Calculated properties

AuCu2GaTe4 (I-42m), neutral Ga self-interstitial, calculated in a cell of 32 atoms | DFT (PBEsol) | N(E) within ~0.4 eV of EF 0.430 states/eV per atom
α-TiAu, Pt at the Ti position, substitution level 1/16 | DFT (PBEsol) | N(E) within ~0.4 eV of EF 0.684 states/eV per atom
WAlO4 (Cmmm), Sc at the W position, substitution level 1/4 | vdW-DF-cx (remark: doubtful: the average over energy may be far from the value at the Fermi level itself, and can even change the other way) | N(E) within ~0.4 eV of EF 0.126 states/eV per atom
La2Au3Ag (Fmmm), In at the Au position (site 1 of 2), substitution level 1/18 | HSE03 | N(E) within ~0.4 eV of EF 0.635 states/eV per atom
Ti2Pd2Ni2InAl (P-4m2), Fe at the Pd position, substitution level 1/8 | SG4 | N(E) within ~0.4 eV of EF 0.780 states/eV per atom
NiPt7Al4 (Pm) | r2SCAN meta-GGA | N(E) within ~0.4 eV of EF 0.408 states/eV per atom | Voigt–Reuss–Hill shear modulus 64.72 GPa | E_VRH 176.8 GPa | alloy formation enthalpy from the Pnma parent compounds Pt2Al and Ni2Al -11.72 meV/atom | νH 0.366 | vL (polycrystal) 4.527 km s⁻¹
Ta2Se (P4/nmm), Ge at the Ta position (13-fold site), 25% Ge-doped | SCAN+rVV10 | N(E) within ~0.4 eV of EF 0.494 states/eV per atom
TiMo2Al8 (Cm), Zr at the Ti position, substitution level 1/5 | TM | N(E) within ~0.4 eV of EF 0.435 states/eV per atom
AuSe6Br2 (P-1) | HSE06+D3(BJ) (remark: doubtful: the average over energy may be far from the value at the Fermi level itself, and can even change the other way) | N(E) within ~0.4 eV of EF 0.280 states/eV per atom
Ni5Si (C2/m) | r2SCAN meta-GGA | N(E) within ~0.4 eV of EF 0.925 states/eV per atom | near-EF spin polarization -44.58 % | maximum local spin moment 0.420 μ_B
Y8CP3Se3 (R-3m), Zr at the Y position (6-fold site), substitution level 1/16 | r2SCAN+SOC | N(E) within ~0.4 eV of EF 0.458 states/eV per atom
rock-salt TiC | LDA (VWN) | N(E) within ~0.4 eV of EF 0.168 states/eV per atom
Zr7P4 (P-1), Se at the P position (site 4 of 4), substitution level 1/16 | SOGGA | N(E) within ~0.4 eV of EF 0.674 states/eV per atom
BaAuSbSe3 (P2_1/m), P at the Sb position, substitution level 1/4 | r2SCAN meta-GGA | N(E) within ~0.4 eV of EF 0.100 states/eV per atom
A15 V3Al, Mo at the Al position, 25% Mo-doped | DFT-LDA | N(E) within ~0.4 eV of EF 1.206 states/eV per atom | net spin magnetisation per cell 0.000 μ_B | maximum local spin moment 0.000 μ_B
Co3Pt2NiSi3 (P3m1), Bi at the Si position (next to 7 Co and 1 Pt), substitution level 1/12 | HSEsol | N(E) within ~0.4 eV of EF 0.275 states/eV per atom
Ga3AlN3As (Pm), neutral vacancy on the Ga sublattice (site 1 of 6), calculated in a cell of 32 atoms | r2SCAN meta-GGA | N(E) within ~0.4 eV of EF 0.115 states/eV per atom
Sc4BiAs2 (P21/m), Sb substituting for Bi, 1 in 4 | DFT (PBEsol) | N(E) within ~0.4 eV of EF 0.642 states/eV per atom
RuZnSn4 (I4/mcm) | r2SCAN meta-GGA (remark: doubtful: the k-mesh, or the interpolation on it, may be too coarse) | N(E) within ~0.4 eV of EF 0.273 states/eV per atom
CoNi5Al9 (R3) | BEEF-vdW | N(E) within ~0.4 eV of EF 0.360 states/eV per atom | alloy formation enthalpy from the P-3m1 parent compounds Co2Al3 and Ni2Al3 -5.981 meV/atom
HfZrGe2As2 (P4mm), neutral Hf-on-Zr antisite, 24-atom cell | SCAN+rVV10 | N(E) within ~0.4 eV of EF 0.325 states/eV per atom
SrYNi2Ge4 (C2) | optPBE-vdW | N(E) within ~0.4 eV of EF 0.435 states/eV per atom
Ta2Si (I4/mcm), Nb substituting for Si, 1 in 8 | HSE06 hybrid DFT | N(E) within ~0.4 eV of EF 0.546 states/eV per atom
Ta4V3 (P6/mmm) | rev-vdW-DF2 | N(E) within ~0.4 eV of EF 1.056 states/eV per atom
ReFeP (Pnma) | DFT (PBEsol) | N(E) within ~0.4 eV of EF 0.547 states/eV per atom | Voigt–Reuss–Hill shear modulus 169.6 GPa | E_VRH 432.1 GPa | νH 0.274 | vL (polycrystal) 6.445 km s⁻¹ | isotropic aggregate VS 3.598 km s⁻¹
Ti3SiC (Cmcm), Mo at the Ti position (14-fold site), substitution level 1/18 | DFT-LDA | N(E) within ~0.4 eV of EF 0.593 states/eV per atom
SrCa4Au2 (P2_1/m) | HSE12s+SOC | N(E) within ~0.4 eV of EF 0.656 states/eV per atom
Sr2PdAg (P4/mmm), K at the Sr position, substitution level 1/16 | v2-sregTM | N(E) within ~0.4 eV of EF 0.458 states/eV per atom
NbWMo2Se8 (Cm), neutral vacancy on the Se sublattice (site 2 of 8), calculated in a cell of 24 atoms | rVV10 | N(E) within ~0.4 eV of EF 0.453 states/eV per atom
CaNiCN (P4/nmm), O at the N position, substitution level 1/8 | SCAN | N(E) within ~0.4 eV of EF 0.293 states/eV per atom
Y4N3 (Pm-3m), O at the N position, substitution level 1/24 | r2SCAN+D3(BJ)-ATM (remark: doubtful) | N(E) within ~0.4 eV of EF 0.342 states/eV per atom
ScCoFeSi2 (I-4m2) | WC | N(E) within ~0.4 eV of EF 0.622 states/eV per atom